Calculations on an α-In2Se3 homobilayer (both tetrahedrally coordinated sides at the outer surfaces) switching from AbBcA BaCcB to AbBcA CbAaC by interlayer sliding (under a vertical pressure of 1 GPa, sites lettered from the bottom, anions in capitals) with rev-vdW-DF2 (remark: not checked against measurements; a layer's own planes slip at some shifts, so it may keep its form only by symmetry; sensitive to the choice of valence shells) yield a shear DW energy (FK model) of 0.816 eV/nm, a tensile DW energy (FK model) of 1.475 eV/nm and a tensile domain-wall width w from the Frenkel-Kontorova (FK) model of 4.72 nm.
Calculations on a 0°-aligned MoS2 bilayer undergoing interlayer slip from AbA-BcB to AbA-CaC stacking (at -4% biaxial strain, sites lettered from the bottom, anions in capitals) with r2SCAN+rVV10 (remark: not checked against measurements) yield a shear DW energy (FK model) of 0.977 eV/nm, a tensile DW energy (FK model) of 1.575 eV/nm and a tensile domain-wall width w from the Frenkel-Kontorova (FK) model of 7.81 nm.